When ScBaPI2 in P-6m2 (at 6 GPa) is calculated with PBE0, the calculated lowest direct bandgap is 2.076 eV.
When Au2Pb in Fd-3m (-1.6% biaxial strain in the (001) plane) is calculated with r2SCAN (remark: doubtful: the k-mesh, or the interpolation on it, may be too coarse), the strain energy Es is 4.205 meV/atom and the average in-plane stress (σxx + σyy)/2 (tensile > 0) is -1.984 GPa.